Simulation summary

We ran HSE06-D3(BJ)//r2SCAN+rVV10 on the ligand transfer F* + TiCl4 → Cl* + TiFCl3, which hands Cl to a top Hf atom (originally bonded to 6 F) on HfF<sub>4</sub> (amorphous) (cell area 1.39 nm²) (remark: not checked against measurements; one site of one small amorphous model) and found that its lowest bound-state energy found, referenced to the separated reactants is -0.98 eV and its ΔE<sub>rxn</sub> from the most strongly bound state found to the separated products is 0.93 eV.